Calculated properties

Q: What does DFT-PBEsol give for Ta2W2Mo in Fmm2 (-2.4% uniaxial strain along [001])?
A: The largest Ta–ligand distance in the first coordination shell is 3.261 Å and the mean transverse normal strain is 0.826 %.

Q: What does DFT-PBE give for Ta₃CN₂ in Amm2, #38 (under biaxial strain of -0.5% in the (001) plane)?
A: The largest Ta–ligand distance in the first coordination shell is 2.188 Å and the lattice strain Δd/d_0 of the (001) planes is 0.368 %.